First-principles data

compound & symmetry & functional & largest spin moment within a sphere [μB] \\
\hline
Pd3RhO6 & Cmmm & r2SCAN meta-GGA & 0.46 \\